Calculated properties

MACE-MPA-0 (machine-learned potential) run on hafnium niobium carbide (Hf2NbC3) (P-3m1, trigonal), -0.8% uniaxial strain along [0001] finished: energy relative to the unstrained structure = 1.143 meV atom⁻¹, uniaxial normal stress (compression negative) = -3.765 GPa
LDA run on potassium sodium phosphide (KNa2P) (Pmmn, orthorhombic), +1.5% biaxial strain in the (001) plane finished: energy relative to the unstrained structure = 1.194 meV atom⁻¹, mean in-plane stress σ∥ (positive = tensile) = 0.496 GPa